Simulation summary

KVCl₆ (F4̄3m), uniaxial [111] strain of -2% / r²SCAN / volume per atom 28.0 Å^3/atom